Relaxed structures from a DFT study of the aqueous cleavage of the Si-Si bond of Si(OH)3-SiH(SiH3)2 (a cluster model of silicon) by F⁻; 3 further explicit waters

They can include metastable forms and fragments. Learned potentials proposed many of the starting structures.

The reactants' complex (1 F, 16 H, 6 O and 4 Si atoms, charge -1, singlet), relaxed in B3LYP-D4 in a continuum of water:
27
pbc="F F F"
O 0.145 -1.729 0.173
Si 0.33 -0.162 -0.295
O -0.407 0.854 0.77
O -0.256 0.065 -1.816
Si 2.604 0.374 -0.267
Si 3.518 -0.27 1.793
Si 2.84 2.691 -0.533
F -3.816 -1.055 -0.258
O -2.121 -2.971 -0.53
O -2.882 0.524 -2.062
O -2.755 0.076 1.795
H -0.684 -2.213 -0.105
H -1.272 0.567 1.179
H -1.229 0.263 -1.924
H 3.331 -0.324 -1.366
H 4.954 0.107 1.901
H 3.411 -1.741 1.989
H 2.78 0.4 2.897
H 4.271 3.096 -0.57
H 2.196 3.152 -1.793
H 2.19 3.394 0.604
H -2.816 -2.251 -0.455
H -2.107 -3.217 -1.467
H -3.103 1.43 -1.799
H -3.291 -0.064 -1.359
H -2.627 -0.606 2.471
H -3.203 -0.39 1.028

The products' complex (1 F, 16 H, 6 O and 4 Si atoms, charge -1, singlet), relaxed in B3LYP-D4 in a continuum of water:
27
pbc="F F F"
O 3.067 0.663 0.403
Si 2.274 -0.31 -0.645
O 2.124 -1.749 0.16
O 0.959 0.252 -1.304
Si -1.653 -1.854 0.748
Si -3.15 -0.436 -0.373
Si -0.438 -0.681 2.376
F 3.393 -0.632 -1.8
O 1.898 3.009 1.082
O -0.092 2.55 -0.682
O -0.507 -1.09 -3.05
H 2.656 1.531 0.656
H 1.542 -2.412 -0.24
H 0.053 -0.606 -2.373
H -2.442 -2.922 1.425
H -2.456 0.755 -0.922
H -4.19 0.032 0.583
H -3.83 -1.146 -1.489
H 0.546 -1.559 3.06
H -1.392 -0.173 3.4
H 0.272 0.482 1.793
H 2.41 3.774 0.777
H 1.118 2.955 0.467
H -0.952 2.373 -0.273
H 0.279 1.64 -0.927
H -0.749 -2.518 -0.229
H -0.741 -1.926 -2.623

An intermediate (1 F, 16 H, 6 O and 4 Si atoms, charge -1, singlet), relaxed in B3LYP-D4 in a continuum of water:
27
pbc="F F F"
O 0.873 -0.926 -0.666
Si 0.099 0.174 0.469
O 0.694 1.469 -0.441
O 1.023 -0.412 1.765
Si -2.08 -0.64 0.089
Si -3.388 -0.619 2.032
Si -3.108 0.803 -1.446
F -0.655 1.351 1.578
O 3.79 -0.687 1.475
O 3.466 -0.837 -1.337
O 2.663 1.667 -2.379
H 0.686 -1.856 -0.478
H 0.442 2.329 -0.074
H 0.805 0.02 2.605
H -2.134 -2.012 -0.504
H -3.745 0.776 2.408
H -4.662 -1.374 1.868
H -2.665 -1.223 3.186
H -2.385 0.812 -2.749
H -4.527 0.445 -1.728
H -3.097 2.195 -0.918
H 2.821 -0.597 1.623
H 3.856 -0.774 0.502
H 2.493 -0.911 -1.118
H 3.682 -1.638 -1.837
H 3.127 0.824 -2.198
H 1.928 1.642 -1.724

An intermediate (1 F, 16 H, 6 O and 4 Si atoms, charge -1, singlet), relaxed in B3LYP-D4 in a continuum of water:
27
pbc="F F F"
O -1.812 0.225 1.354
Si -2.602 -0.441 0.1
O -1.701 -1.428 -0.812
O -3.404 0.697 -0.739
Si 1.428 -0.39 1.62
Si 1.221 -2.723 1.381
Si 3.351 -0.209 0.272
F -3.752 -1.404 0.695
O 0.171 -0.286 -2.312
O 0.405 1.943 -0.765
O -2.165 3.105 -0.684
H 1.022 -0.742 -2.222
H -0.981 -1.039 -1.388
H -3.015 1.608 -0.747
H 2.106 -0.356 2.978
H 0.029 -3.284 2.096
H 2.367 -3.571 1.845
H 1.022 -3.104 -0.052
H 3.032 -0.52 -1.157
H 4.516 -1.093 0.602
H 3.926 1.174 0.244
H 0.292 0.566 -1.815
H -0.817 0.112 1.42
H -2.363 3.618 0.117
H -0.476 2.372 -0.689
H 0.532 1.457 0.079
H -2.334 3.714 -1.421

A reactant or product on its own (10 H, 3 O and 4 Si atoms, singlet), relaxed in B3LYP-D4 in a continuum of water:
17
pbc="F F F"
O -1.381 2.218 0.882
Si -0.405 0.954 1.29
O -1.23 -0.24 2.071
O 0.688 1.365 2.454
Si 0.553 0.209 -0.707
Si 1.963 -1.601 -0.222
Si -1.166 -0.459 -2.157
H -1.867 2.693 1.576
H -1.973 -0.663 1.614
H 1.328 2.066 2.258
H 1.34 1.311 -1.327
H 3.032 -1.197 0.729
H 2.603 -2.125 -1.457
H 1.169 -2.695 0.398
H -2 -1.49 -1.484
H -2.035 0.695 -2.509
H -0.618 -1.04 -3.411
